First-principles data

According to PBEsol+DMFT, double perovskite Ba₂FeWO₆ (space group Fm-3m, No. 225) has a max. long-lived d moment (PM state) of 3.828 Bohr magnetons and a largest instantaneous d-shell magnetic moment of 3.859 Bohr magnetons.